DFT results

With derived from r2SCAN, and from the RPA on the lowest face (on RPBE's orbitals, with r2SCAN's relaxation), we obtain for CaIn [Pm-3m] a ratio of shear modulus times atomic spacing to surface energy by the RPA of 8.44.

Calculations on Sr2CuO4 [I4/mmm] with r2SCAN+rVV10 yield a density of 5.61 g/cm³, an energy above competing phases of 24 meV/atom, a cohesive energy of 4.87 eV/atom and a states at Fermi level of 0.17 per eV per atom.